Calculated properties

dimolybdenum phosphide (Mo2P) in Pnma, No. 62, (210) surface; r2SCAN meta-GGA; electron work function 4.7 eV
Ti3Mo2Tc2(101) surface in Cmcm, No. 63; r2SCAN meta-GGA; electron work function 3.9 eV
Pt2Ti4N3 in P-3m1, (0001) surface; r2SCAN meta-GGA; electron work function 4.3 eV
HfWSi in Pnma, (210) surface; r2SCAN meta-GGA; electron work function 4.5 eV
Sr3Nb2O7(100) surface in I4/mmm, No. 139; r2SCAN+rVV10; electron work function 2.3 eV
Ta8W7Au6 in C2/m, (001) surface; r2SCAN meta-GGA; electron work function 4.5 eV
MgTi2O4 in Cmcm, (023) surface; DFT (PBEsol); electron work function 3.5 eV
Zr6CO2(10-10) surface in P-31m, No. 162; r2SCAN meta-GGA; electron work function 3.1 eV